DFT results

Calculations on rhombohedral Pb5SSeTe3 (R3m) with PET-MAD-S 1.6 (machine-learned potential) (remark: without LO-TO splitting) yield a highest optical phonon frequency at Γ of 206 cm⁻¹.
Calculations on diamond-cubic germanium with HSE06 yield a calculated band gap of 0.74 eV.
Calculations on SbGaS<sub>3</sub> (R3c, No. 161) with WC yield a ΔH<sub>f</sub> of -0.42 eV/atom.
Calculations on Li2CaMgBrCl5 (P1) with r2SCAN+D3(BJ) (remark: doubtful) yield a harmonic average of the effective mass of holes over crystal directions of 2.047 mₑ.
When Al0.25Ga0.25In0.5P (alloy, F-43m) is measured, the band gap is 2.25 eV (disordered alloy, at direct-indirect crossover composition). With PBEsol0, we obtain for indium gallium aluminum phosphide (In<sub>2</sub>GaAlP<sub>4</sub>) (P3m1, No. 156) a calculated band gap of 2.13 eV.
With MGGAC, we obtain for sodium scandium cadmium chloride (NaScCdCl<sub>6</sub>) (P3, No. 143) (remark: doubtful) a harmonic average of the effective mass of holes over crystal directions of 2.018 mₑ.
Calculations on Fr<sub>2</sub>PBr<sub>5</sub> (I4mm, No. 107) with r2SCAN yield a cell volume per atom of 41.3 A^3/atom.
With r2SCAN, we obtain for cobalt germanide (Co<sub>3</sub>Ge) (Pm-3m, No. 221) a unit-cell edge length a of 3.592 Å, a mass density of 8.940 g/cm³ and an average nearest-neighbor distance ⟨d<sub>NN</sub>⟩ of 2.540 Å.